1. NH2- and NH-covered beta-phase Si3N4(0001) (6.0 and 6.0 per nm², respectively), Si atom (in H8NSi3; bonded to 3 H and N; one of 2 alike) of the adsorbed product of the step N-H* + SiH3(NSi2H6) → N-SiH2(NSi2H6)* + H2, surface coverage 0.67 nm⁻²: r²SCAN+rVV10 (remark: the product may have lower forms) shortest Si–H bond length 1.48 Å, length of the longest silicon–hydrogen bond 1.49 Å, d(Si–N) 1.73 Å, vertical position with respect to the top non-H surface atom prior to adsorption 3.0 Å
2. clean (100) facet of the cubic polymorph of TaN (distorted structure), Si atom (bonded to 2 H and 2 N, and to N of the surface) of intact adsorbed SiH2(NHtBu)2, surface coverage 0.65 nm⁻²: r²SCAN+rVV10 (remark: the thin slab distorts; the surface is metastable, as it has a lower form) shortest Si–H bond length 1.63 Å, length of the longest silicon–hydrogen bond 1.65 Å, shortest Si–N bond length 1.80 Å, length of the longest silicon–nitrogen bond 1.81 Å, adsorbate–surface Si–N bond length 1.73 Å, vertical position with respect to the top non-H surface atom prior to adsorption 1.2 Å